Crystal & Symmetry & Functional & Result \\
\hline
Al$_2$Ga$_2$Ca & I4/mmm, no. 139 & r2SCAN meta-GGA & mean Bader charge on calcium atoms 1.38 e; mean Bader charge on gallium atoms -1.83 e; mean Bader charge on aluminum atoms 1.14 e \\
Y2MgPt4Al3 & P-4m2 & r2SCAN meta-GGA & plasma energy ħω_p 4.34 eV; rms Fermi velocity ⟨v_F²⟩^(1/2) 5.41 ×10⁵ m/s; resistivity–mean free path product (ρλ) 14.6 ×10⁻¹⁶ Ω m²; min. plasma freq. 3.54 eV; maximum Drude plasma frequency 4.69 eV; ρλ product along the best axis 12.1 ×10⁻¹⁶ Ω m² \\
Ga$_3$MgCa & Cmcm, no. 63 & r2SCAN meta-GGA & ρ × λ (worst axis) 40.1 ×10⁻¹⁶ Ω m² \\
Ir$_2$NbMg & I4/mmm, no. 139 & r2SCAN meta-GGA & E$_f$ -0.60 eV atom⁻¹ \\